Calculated properties

Cu6Sn5 (C2/c) / DFT-PBEsol / ħΩ_p: 5.9 eV / Fermi-surface rms of the electron group velocity: 0.84 ×10⁶ m/s / N_↑(EF) + N_↓(EF): 0.33 per eV per atom / Eliashberg coupling constant λ: 0.32 / transport electron-phonon coupling constant: 0.33 / phonon energy at 50% of the integrated transport EPC strength λtr: 12 meV